* In$_3$Al in R$\bar{3}$m, #166: DFT-r2SCAN volume 24.0 Å³/atom